Calculated properties

bare tungsten(110), isopropoxodimethylaluminium adsorbed on a full inhibitor layer of acetylacetone (enol) (bound by Hacac → C5H7O2* + ½ H2; 2.7 per nm²), 1.48 nm² cell by r²SCAN+rVV10 => minimum interatomic distance between Al of the adsorbed molecule and H of the inhibitor layer 2.39 Å, precursor Al height relative to the top of the undisturbed layer (highest heavy atom) 2.3 Å, Bader net charge of the adsorbate 0.00 e